formula; system; theory; remark; bulk energy difference ΔE (equally strained parent crystal minus unstrained monoclinic P21/c) [meV per cation]
a free-standing (101) film of 8 cation layers cut from polar orthorhombic (Pca21) Hf0.5Zr0.5O2; polar axis c, Hf and Zr in alternate planes, at +3% biaxial strain, bare; one-shot HSE06 on r2SCAN+rVV10 orbitals and geometries; not checked against measurements; 127.4
unsupported 5-cation-layer HfO2 (101) slab cleaved from the tetragonal P42/nmc phase; +1.5% biaxially strained bare slab, indexed to a 3.6 × 3.6 × 5.2 Å cell; one-shot HSE06 on r2SCAN+rVV10 orbitals and geometries; not checked against measurements; 163.3
a free-standing (111) film of 5 cation layers cut from cubic P-43m ZrO2; at -3% biaxial strain, bare, held to its symmetry; r2SCAN on r2SCAN+rVV10 geometries; not checked against measurements; 167.7